{"formula": "Si0.5Ge0.5(100)-(2×1), with one H on each dimer atom, then modified (H replaced by F: 0.8 per nm²)", "case": "recoil ejection of F from the surface, momentum imparted along the outward normal to F lying 0.06 Å below the uppermost atom and held to the surface by 1 F-Si bond, 1.22 nm² surface cell at 0 K", "xc": "r2SCAN molecular dynamics", "remark": "not checked against measurements", "threshold recoil energy Eth [eV]": 6.65, "ratio of the recoil energy threshold to the removal energy with atoms held fixed": 1.14}
{"formula": "Si(111), with one H on each top Si atom, then modified (added H: 6.9 per nm²)", "case": "recoil ejection of SiH3 from the surface, kick along the outward normal to the group SiH3 as a whole, which has 1 Si-Si bond to the surface and whose Si lies 0.68 Å below the highest atom, 1.15 nm² cell at 0 K", "xc": "r2SCAN molecular dynamics", "remark": "this method missed its lab check on differences between elements' cohesive energies; the threshold for a recoil of one of its atoms alone could be quite different", "threshold recoil energy Eth [eV]": 3.73, "ratio of the recoil energy threshold to the removal energy with atoms held fixed": 1.30}